Simulation summary

Rh2Si [Pnma] (0.2 at.% excess Rh) was studied in RPBE + transition-state theory with r2SCAN vibrations (remark: the same calculation in r2SCAN missed its lab check on diffusion in compounds; a lower path may exist), where its Arrhenius activation energy at 300 °C of the net-transport (not tracer) diffusivity of Rh (along c) equals 3.17 eV, its log10 of the net-transport (not tracer) diffusivity of Rh in cm²/s at 100 °C (along c) equals -42.4, its log10 of the net-transport (not tracer) diffusivity of Rh in cm²/s at 300 °C (along c) equals -27.4 and its log10 of the net-transport (not tracer) diffusivity of Rh in cm²/s at 400 °C (along c) equals -23.3.